DFT results

| Formula | Symmetry | System | Theory | Remark | E_bind for (N_O-Si_Hf) (q = +4) formed from N_O (q = +4) + Si_Hf (q = 0) (positive = bound) [eV] |
|---|---|---|---|---|---|
| monoclinic HfO2 | P21/c | N on O's site next to Si on Hf's site | PBE0 | N_O–Si_Hf(+4) has rearranged away from the named sites | 2.54 |